Simulation summary

At the DFT (r2SCAN) level, Cd3Ru2Ti2V3 (space group P4/mmm, #123) shows a rigidity modulus of 47 GPa and an elastic modulus of 125 GPa. According to r2SCAN+rVV10, Mo10Nb4P7S14 (space group P-6, #174) has a rigidity modulus of 42 GPa and an elastic modulus of 106 GPa. According to DFT (r2SCAN), KVO3·H2O (space group P212121, #19) has a rigidity modulus of 16 GPa and an elastic modulus of 41 GPa. According to r2SCAN+U, 2H-AlCuO2 (space group P63/mmc, #194) has a rigidity modulus of 83 GPa and an elastic modulus of 218 GPa.